[r2SCAN on HSE06 geometries] wurtzite aluminum nitride, Os replacing Al, charge +2, spin 1/2, about Cs symmetry, nucleus: N with 3 Al at 1.95 to 1.96 Å and 1 Os at 2.01 Å, 2.01 Å from the atom with the most spin: CQ(¹⁴N) = 2.56 MHz, Voronoi spin population of the atom = 0.058 electrons
[r2SCAN on HSE06 geometries] wurtzite GaN [P63mc], As on N's site next to Fe on Ga's site, charge +1, spin 2, about C3v symmetry, nucleus: N with 4 Ga at 1.97 to 2.00 Å, 2.66 Å from the atom with the most spin (remark: may be spin-contaminated): CQ(¹⁴N) = 0.29 MHz, Voronoi spin population of the atom = 0.018 electrons
[r2SCAN on HSE06 geometries] c-boron nitride, Fe replacing B, charge 0, spin 5/2, about Td symmetry, nucleus: N with 3 B at 1.53 Å and 1 Fe at 1.81 Å, 1.81 Å from the atom with the most spin, mean of 4 alike: CQ(¹⁴N) = -1.63 MHz, Voronoi spin population of the atom = 0.196 electrons